[rev-vdW-DF2] step in which adsorbed NH3 and adsorbed F react to give adsorbed NH2 and adsorbed HF on Al/Ir-terminated IrAl(110) (remark: this method missed its lab check; a lower minimum lies just before the saddle): activation barrier from the separately adsorbed reactants = 1.08 eV
[r2SCAN+rVV10] free-standing (112) slab of tetragonal (P42/nmc) ZrO2 with 8 cation layers, indexed on a 3.6 × 3.6 × 5.2 Å cell, with 3 × (O replaced by NH) on each face per 37 Å² cell (remark: not checked against measurements; sensitive to the arrangement of H; the k-mesh can miss a band edge): ionisation energy (mean of both faces) = 4.69 eV, electron affinity (mean of both faces) = 1.05 eV, theoretical band gap (counting any surface states) = 3.65 eV